Calculated properties

rev-vdW-DF2 run on reaction N(CH3)2* + N2H4* → HN(CH3)2* + NH2NH* on N-terminated ε-TaN(10-11) finished: N–H distance in the transition state, breaking bond = 1.25 Å, TS N···H distance (bond formation) = 1.40 Å, ν‡ (magnitude of the imaginary frequency, fixed slab) = 1087 cm⁻¹, transition-state net Bader charge of the adsorbate = -0.52 e, ZPE(TS) − ZPE(reactant state) = -0.12 eV